{"formula": "a-InGaZnO₄ terminated by OH at an areal density of 6.9 nm⁻²", "case": "band of the bend of OH bonded to Ga and In (mixed with the Hf-O stretch of OH bonded to Hf and In; the lower in wavenumber of 2 such; one mode per cell) at the reacting site before the step O-H* + O-HfCl3* → (O)2HfCl2* + HCl (earlier: HfCl4 binds at O-H and loses Cl as HCl), 1.2 nm² surface cell", "xc": "GGA-PBEsol", "remark": "not checked against measurements; one small patch, and a learned potential made the glass; rough, from few k-points", "IR intensity per cell summed over both in-plane directions [km/mol]": 44}
{"formula": "tungsten diffusion along the Σ=13 (431)[-111] symmetric tilt boundary of body-centred cubic Mo", "xc": "RPBE", "remark": "the same calculation in r2SCAN missed its lab check", "migration energy of the W–vacancy pair on Mo sites along [-111] [eV]": 1.07, "migration energy of the W–vacancy pair on Mo sites along [2-57] [eV]": 1.07, "Em of the W interstitial/interstitialcy along [-111] [eV]": 1.25, "Em of the W interstitial/interstitialcy along [2-57] [eV]": 1.25}
{"formula": "MoC", "sg": "P-6m2", "case": "dissolved Na, rich limits set by the pure elements or spontaneous vacancies, ignoring other compounds", "xc": "PBEsol on r2SCAN geometries", "remark": "the same calculation in r2SCAN missed its lab check; this route is in doubt", "Q (V_Mo mechanism, equilibrium, Mo-rich, from the most stable site) [eV]": 8.68, "activation energy for Mo-vacancy-mediated diffusion at equilibrium under C-rich conditions, referenced to the most stable site [eV]": 8.23}
{"formula": "interstitial F in the subsurface region of the Mo/Si-terminated tetragonal MoSi₂(110) surface", "case": "F adlayer at 5.6 at./nm² (3 at./cell), most weakly held atom buried at its energetically preferred site 2.15–4.3 Å down, rest of the layer still on the surface", "xc": "r2SCAN+rVV10 on rescaled rev-vdW-DF2 geometries", "remark": "the same calculation in rev-vdW-DF2 missed its lab check on pure metals; run without spin, though it may be magnetic; metastable, as a structure with a displaced host atom lies over 1 eV lower", "E_rel with respect to F_ads [eV]": 5.20}
{"formula": "rhombohedral Bi₂Se₃", "sg": "R-3m", "case": "Ba_Bi center, Δμi = 0 for all elements, relative to the elemental phases", "xc": "HSE", "remark": "not checked against measurements", "defect formation energy with EF halfway between the VBM and CBM [eV]": -2.90, "preferred defect charge q with the electron chemical potential at mid-gap [e]": -1, "defect formation energy of the +1 charge state for EF at the valence band edge [eV]": -2.63, "defect formation energy of the -1 charge state for EF at the valence band edge [eV]": -2.48}
{"formula": "AlHI adsorbed on Al-terminated D023-ZrAl₃(110)", "xc": "rev-vdW-DF2", "Bader charge on the adsorbate (net) [e]": -0.70, "Δφ on adsorption at 1.47 nm² per adsorbate [eV]": 0.33, "highest adsorbate normal-mode frequency (harmonic approximation) [cm⁻¹]": 1234}
{"formula": "baddeleyite (ZrO₂)", "case": "Sc_Zr-Hᵢ pair, charge 0, atom: O with 3 Zr at 2.15 to 2.24 Å and 1 Sc at 2.16 Å, 2.2 Å from the defect", "xc": "r2SCAN ΔSCF", "remark": "such values missed their lab check", "oxygen 1s core-electron binding energy minus its value at the same site in the defect-free lattice [eV]": -0.22, "O 1s XPS chemical shift vs. the mean of all oxygen sites in the defect-free crystal [eV]": 0.01, "O 1s initial-state CLS vs. the equivalent site in defect-free bulk [eV]": -0.21, "ΔEB(O 1s) due to final-state effects (vs. the same site in the pristine host) [eV]": -0.01}
{"formula": "N_O point defect close to the interface of amorphous Al₂O₃ on amorphous InGaZn₄O₇", "case": "distance to interface 1 = 2.2 Å, in a-InGaZn₄O₇, Zn coordination number 4", "xc": "HSE", "remark": "one site in one model; the glass itself may hold the carrier; this method missed its lab check", "vertical charge transition level above the VBM of amorphous InGaZn₄O₇ (charge 0 → -1) [eV]": 2.86, "relaxation energy after the vertical transition from charge 0 to -1 [eV]": 1.10, "vertical charge transition level above the VBM of amorphous InGaZn₄O₇ (charge -1 → 0) [eV]": 0.77, "relaxation energy after the vertical transition from charge -1 to 0 [eV]": 0.99, "mass-weighted distortion ΔQ (0/-1) [amu^½ Å]": 4.1}
{"formula": "In-substituted GaN in the layered hexagonal phase, kept flat, with In at 16.7% cation-site occupancy", "case": "in-plane cell vectors of the wurtzite phase's (0001) plane scaled by -3% biaxial strain, one special quasi-random Ga₄₀In₈N₄₈ cell", "xc": "HSE06 on r2SCAN+rVV10 geometries", "remark": "this method missed its lab check", "theoretical E_gap (counting any defect levels) [eV]": 2.3}
{"formula": "amorphous Ga-Zn oxide (Ga:Zn = 1:5)", "case": "O atom (of a hydroxyl; neighbours Zn at 2.00 Å (which has 4 O), Zn at 2.11 Å (4 O), Zn at 2.14 Å (4 O); H at 0.972 Å; 0.97 Å from the defect) at interstitial H (charge +1; as a hydroxyl; nearest metals Zn at 2.4 Å, Zn at 2.5 Å, Zn at 2.5 Å, Zn at 2.6 Å and Zn at 2.6 Å), 1 eV broadening, energy scale calibrated to ZnO's measured peak", "xc": "r2SCAN with half a core hole", "remark": "not checked against measurements; a learned potential made the glass", "O K-edge absorption intensity at the top of peak 1 of 2 (as a cross section) [Mb]": 0.91, "σ_abs at O K-edge peak 2 of 2 [Mb]": 1.48}
{"formula": "reaction Ru(dmbd)(CO)2* → Ru(dmbd)(CO)* + CO* on Ru(10-15)", "case": "dmbd: 2,3-dimethylbutadiene", "xc": "harmonic transition-state theory on RPBE//rev-vdW-DF2", "remark": "a bond is so stretched that an adsorbate may be little more than its pieces; the path may not begin at the reactant's pose; no saddle, as the path falls straight to the products", "log10(kf/s⁻¹) at 200 °C": 11.8, "log10(kf/s⁻¹) at 300 °C": 11.9, "log10(kf/s⁻¹) at 400 °C": 12.0}
{"formula": "In-Zn-O in the amorphous phase (In:Zn at. ratio 1:2)", "case": "O atom (neighbours Zn at 1.93 Å (which has 4 O), Zn at 1.98 Å (4 O), In at 2.02 Å (5 O), Zn at 2.18 Å (5 O)), quenched structure 5, no defects, broadening of 1 eV, energy axis shifted so the ZnO peak matches experiment", "xc": "r2SCAN with a full core hole", "remark": "not checked against measurements; a learned potential made the glass", "O K-edge absorption intensity at the top of peak 1 of 2 (as a cross section) [Mb]": 0.93, "σ_abs at O K-edge peak 2 of 2 [Mb]": 0.80}
{"formula": "hexagonal HfB₂", "sg": "P6/mmm", "case": "vacancy-mediated Si diffusion, Hf-site substitutional–vacancy pair, vacancy also on the Hf site", "xc": "optB86b-vdW on r2SCAN geometries", "remark": "the same calculation in r2SCAN missed its lab check; may not be converged with the cell's size", "extrinsic diffusion activation energy (fixed vacancy concentration) [eV]": 3.73}
{"formula": "single H2O inserted into amorphous In-Ga-Zn oxide (1:4:1 cation ratio) as an intact molecule or an OH pair", "case": "averaged over void-adjacent sites", "xc": "HSE", "remark": "a learned potential made the glass; not checked against measurements, and a related check on crystals missed", "energy of two hydroxyls relative to the intact molecule [eV]": -0.30}
{"formula": "fluorinated m-HfO₂(-111) holding 18.3 F/nm², after 4.6/nm² exchanges of O for 2 F", "case": "one impact of a neutral 25 eV Ar atom, at normal incidence, lateral offsets 0.85 Å from F (2.1 Å down from the top) and 1.61 Å from Hf (2.9 Å down from the top), surface at 0 K", "xc": "r2SCAN molecular dynamics", "remark": "one trajectory, not a mean", "max. Ar depth relative to the highest host atom (positive below, negative above) [Å]": 2.45, "closest approach d_min of the incident particle to any F atom [Å]": 1.67, "closest approach d_min of the incident particle to any Hf atom [Å]": 2.16, "closest approach d_min of the incident particle to any O atom [Å]": 2.77}
{"formula": "cubic In₂O₃", "case": "Ti_In-Oᵢ pair, net charge -1, at the In lattice position having 6 O atoms 2.13 to 2.23 Å away", "xc": "r²SCAN", "remark": "such values missed their lab check, which had only other elements", "initial-state In 3d core-level binding energy shift relative to the pristine crystal for an atom 2.7 Å from the defect center [eV]": -0.49, "initial-state In 3d core-level binding energy shift relative to the pristine crystal for an atom 2.8 Å from the defect center [eV]": -0.48, "initial-state In 3d core-level binding energy shift relative to the pristine crystal for an atom 3.0 Å from the defect center [eV]": -0.15, "initial-state In 3d core-level binding energy shift relative to the pristine crystal for an atom 3.2 Å from the defect center [eV]": -0.33}
{"formula": "α-cristobalite SiO2(101) with 4.9 single silanols per nm²", "case": "band of the torsion of OH bonded to Si (mixed with the torsion of NH2 bonded to N; 3 modes per cell) at the reacting site after the step O-MoCl4* + N2H4 → O-MoCl3(NHNH2)* + HCl (earlier: MoCl5 binds at O-H and loses Cl as HCl), 1.6 nm² cell", "xc": "rev-vdW-DF2", "remark": "such values missed their lab check in r2SCAN+rVV10; the product may have lower forms; less sure, as it couples to atoms that were held", "intensity-weighted average harmonic wavenumber [cm⁻¹]": 530}
{"formula": "N-vacancy–2H complex near the interface of an Al₂O₃ overlayer on Al₀.₂₅Ga₀.₇₅N(0001)", "case": "d = 1.5 Å into Al₀.₂₅Ga₀.₇₅N, interface 1: Ga-polar Al₀.₂₅Ga₀.₇₅N(0001)/Al₂O₃", "xc": "r²SCAN", "remark": "one site in one model; not checked against measurements", "energy required to remove 2 H as free atoms, with the charge staying at 0 [eV]": 4.50, "energy required to remove 2 H as free atoms, with the charge staying at -1 [eV]": 5.11, "energy required to remove 2 H as free atoms, with the charge staying at -2 [eV]": 4.85, "energy required to remove 2 H as free atoms, with the charge staying at -3 [eV]": 4.56}
{"formula": "SiCl₃N(C(CH₃)(NCH(CH₃)₂))(CH(CH₃)₂)(a) → SiCl₂N(C(CH₃)(NCH(CH₃)₂))(CH(CH₃)₂)(a) + Cl(a) over NiSi(010) (Ni/Si-terminated, axes b < a < c)", "xc": "rev-vdW-DF2", "remark": "this method missed its lab check; a lower, chelated state may have been missed", "reaction barrier measured from the adsorbed reactant [eV]": 0.56}
{"formula": "bare rutile SnO2(110)", "case": "ordered monolayer of the phosphonic acid C12H11O3P (R-PO(OH)2 → RPO3H* + H*, R = biphenyl-4-yl, H* on a surface anion), 3.11 molecules per nm², 2 per cell", "xc": "optB88-vdW on rev-vdW-DF2 geometries", "remark": "not checked against measurements; sensitive to the slab's thickness; a proton has passed between the heads, so the equation gives their average form", "average reaction energy per adsorbate (uncoated surface and gas as reference, negative = favourable) [eV]": -4.19}
{"formula": "bare Co(0001) slab", "case": "surface Co atom (bonded to 9 Co, and to Ti of the adsorbate; 0.1 Å below the adsorbate-free surface's top heavy atom) beside the adsorbed product of the step TiCl4 → TiCl3* + Cl*, coverage = 1.19/nm2", "xc": "PBEsol ΔSCF on r2SCAN+rVV10 geometries", "remark": "its lab check passed, but had no case like this; its calibration, in a metal, may not carry over; the product may have lower forms; about the mean of a spin-split line", "Co 2p3/2 binding energy (referenced to the Fermi level, calibrated to one measured line) [eV]": 778.54}
{"formula": "GeH4 adsorbed on Ge(100)-(2×1), with one H on each dimer atom", "case": "coverage 0.78 per nm², intact", "xc": "r2SCAN+rVV10", "remark": "not checked against measurements", "ΔE_ads (negative means binding) [eV]": -0.21}
{"formula": "Ga-Zn-O in the amorphous phase (Ga:Zn at. ratio 5:1)", "case": "Ga atom (bonded to 5 O at 1.84 to 2.03 Å), sample 5, generated by quenching, no defect introduced", "xc": "LAK on r2SCAN geometries", "remark": "such values missed their lab check; a learned potential made the glass; the sign means little, as η is near 1", "NQCC C_Q for Ga-71 [MHz]": -14.0}
{"formula": "C_O point defect close to the interface of amorphous Al₂O₃ on amorphous InGaZnO₄", "case": "a-InGaZnO₄ side of interface 2, d = 0.1 Å", "xc": "TASK", "remark": "one site in one model; a metastable level in HSE06; the same calculation in HSE06 missed its lab check", "Fermi level above the amorphous InGaZnO₄ VBM at which charge states +1 and 0 have equal formation energy [eV]": 1.43}
{"formula": "elementary step CCC* → C2* + C* on CoSi₂(110) with mixed Co/Si termination", "xc": "optB88-vdW//rev-vdW-DF2", "remark": "the same calculation in rev-vdW-DF2 missed its lab check", "reaction barrier measured from the adsorbed reactant [eV]": 1.79}
{"formula": "non-polar orthorhombic (Pbcn) HfO2 with N on 3.12% of the anion sites and compensating vacancies on 1.56% of the O sites", "case": "lattice-matched to the (001) plane of the polar phase at -2% biaxial strain, in its own lowest-energy orientation, Hf₃₂O₆₁N₂ supercell", "xc": "r2SCAN+rVV10", "remark": "not checked against measurements", "energy above the polar Pca2_1 film [meV per formula unit]": 60.0}
{"formula": "fifth transition state in the aqueous cleavage of the Si-N bond of Si(NH2)2(OH)-NH2 (a cluster model of silicon nitride) by H3PO4 with H3O⁺", "case": "3 further explicit waters, etchant at 1 mol/L, its parts already together, associative path; at this point: Si-N breaks", "xc": "ωB97M-V/SMD//B3LYP-D4", "Wiberg bond index (WBI) for the Si-N bond to the departing group": 0.10, "IAO partial charge of the central Si [e]": 1.83, "charge of the departing N atom in the intrinsic atomic orbital basis [e]": -0.85}
{"formula": "surface reaction Rh(cyclo[C(CHCH₃)CHCHCHCH])(chd)(ads) → Rh(chd)(ads) + cyclo[C(CHCH₃)CHCHCHCH](ads) on Rh(100)", "case": "chd: 1,3-cyclohexadiene", "xc": "harmonic transition-state theory on rev-vdW-DF2", "remark": "this method missed its lab check on barriers; a bond is so stretched that an adsorbate may be little more than its pieces; an adsorbate's ring lies on the surface, and has nearly left its metal; the barrier may be far too high, as the path may not begin at the reactant's lowest pose; the path may not begin at the reactant's pose; DFT didn't follow the whole path", "log10(kf/s⁻¹) at 200 °C": 7.7, "log10(kf/s⁻¹) at 300 °C": 8.6, "log10(kf/s⁻¹) at 400 °C": 9.2}
{"formula": "amorphous In-Ga-Zn oxide (In:Ga:Zn = 2:1:1)", "case": "In atom (with a share of the trapped electrons; neighbours O at 2.15, 2.22, 2.30, 2.41 and 2.50 Å; nearest metal Ga at 2.80 Å; 1.76 Å from the defect) at an O vacancy holding one H (charge -1; as H on metal; the missing O was bonded to 1 In, 1 Ga and 1 Zn; nearest metals Ga at 1.5 Å, In at 1.8 Å, Zn at 2.1 Å, In at 3.6 Å and In at 3.6 Å)", "xc": "r²SCAN", "remark": "a learned potential made the glass; it may ionize in a larger cell; metals trap two of the electrons, and in HSE06 such forms are almost never as stable as charge +1", "sphere-projected s population difference for the same atom (defective minus defect-free)": 0.11}
{"formula": "product complex of the gas-phase ligand exchange Ni(acac)2 + Al(CH3)3 → Ni(acac)(CH3) + Al(acac)(CH3)2", "case": "triplet; acac: acetylacetonate", "xc": "ωB97X-D3(BJ)", "remark": "a ground state's spin is unsure", "S_rel (298 K, 1 bar, separated reactants as zero) [J/(mol K)]": -192.7}
{"formula": "zinc-blende GaAs", "sg": "F-43m", "case": "Se on As's site next to a vacancy of As, net spin 0 μB at charge +2 and 1 μB at charge +1", "xc": "r²SCAN", "remark": "one charge is never the lowest (negative U); the pair isn't bound at some charges; such energies were too low in their lab check", "classical (Franck-Condon) emission energy for radiative electron capture at charge +2 [eV]": 0.12, "optical ionization energy (vertical) for hole detrapping from charge +2 [eV]": 0.84}
{"formula": "antipolar orthorhombic (Pbca) HfO2 with Eu on 6.25% of the cation sites and compensating vacancies on 1.56% of the O sites", "case": "stress-free, one quasi-random Hf30Eu2O63 cell", "xc": "DFT-LDA", "remark": "not checked against measurements", "energy relative to the polar orthorhombic Pca2_1 phase [meV per formula unit]": -10.6}